{"formula": "Pt8Al", "sg": "I4/mmm", "xc": "revTPSS", "D(E) averaged from about 0.2 eV below to about 0.2 eV above E_F [states/eV per atom]": 0.899}
{"formula": "CuVF6", "sg": "R-3", "xc": "r²SCAN", "mass per unit volume [g/cm^3]": 4.013, "nearest-neighbor distance averaged over all atoms [Å]": 1.849, "lattice parameter a [Å]": 4.920, "lattice constant c [Å]": 13.53, "average Cu-site bond length (6 nearest neighbors) [Å]": 2.053}
{"formula": "Ti6NiS2", "sg": "P-62m", "xc": "r²SCAN", "calculated band gap [eV]": 0.00}
{"formula": "TaTi2", "sg": "Fd-3m", "xc": "PBEsol", "remark": "without LO-TO splitting", "highest Γ-point phonon frequency [cm⁻¹]": 357}